Formula & System & Method & Remark & Result \\
\hline
adsorbed nickel cluster of 3 atoms on clean NiAl(110) & lowest total energy among the structures sampled, no cluster-surface reaction & RPBE & the same calculation in r2SCAN+rVV10 missed its lab check & binding energy per atom against isolated adatoms (positive if bound) 0.17 eV; energy to detach one atom as an isolated adatom 0.36 eV; energy per atom relative to the bulk metal 0.73 eV; binding energy per atom against free atoms (positive if bound) 3.41 eV \\
clean (0001) facet of Ru & reaction C4H9S* + NH3 → BuSH + NH2* at a full inhibitor layer of butanethiol (bound by BuSH → C4H9S* + ½ H2; 5.7 per nm²), cell footprint 1.57 nm², gas pressure set to 10 Pa & transition-state theory on optB88-vdW//r²SCAN+rVV10 & r2SCAN+rVV10 missed its lab check on layers' densities and losses; a higher saddle may lie on the way; includes a rearrangement of the surface; the loss may only thin the layer & log10 of the net rate per site in s⁻¹, ignoring competing reactions (150 °C) -14.4; log10 of the net rate per site in s⁻¹, ignoring competing reactions (250 °C) -11.2; log10 of the net rate per site in s⁻¹, ignoring competing reactions (350 °C) -9.2; log10 of the net rate per site in s⁻¹, ignoring competing reactions (450 °C) -7.8 \\
bare C54-TiSi2(001) & reaction [C6H5N]H* + Hf(NMe2)4 → [C6H5N]Hf(NMe2)3* + HNMe2 (Hf(NMe2)4 = tetrakis(dimethylamido)hafnium) at a full inhibitor layer of aniline (bound by aniline → C6H6N* + H*; 4.5 per nm²), less one molecule per cell,, 1.57 nm² cell, gas at 10 Pa & transition-state theory on rev-vdW-DF2//r²SCAN+rVV10 & not checked against measurements; other bonds change too; the slab has a lower form; with estimated vibrations & log10 of the net rate per site in s⁻¹, ignoring competing reactions (150 °C) -18.6; log10 of the net rate per site in s⁻¹, ignoring competing reactions (250 °C) -16.4; log10 of the net rate per site in s⁻¹, ignoring competing reactions (350 °C) -14.8 \\
MoO(C$_2$H$_4$)Cl$_2$/Mo(110) adsorption system & - & rev-vdW-DF2 & this method missed its lab check & formation energy (against Mo(s), CH4(g), HCl(g), H2O(g) and H2(g)) -3.33 eV \\